DFT results

At the TASK level, a-Al₂O₃/a-SiO₂ interface with a nearby oxygen vacancy (d = 4.5 Å from interface 2 into a-SiO₂, local coordination 2 × Si) (remark: one site in one model; a metastable level in HSE06; not converged with the cell's size; the same calculation in HSE06 missed its lab check) shows a Fermi level above the amorphous Al₂O₃ VBM at which charge states +2 and +1 have equal formation energy of 2.19 eV.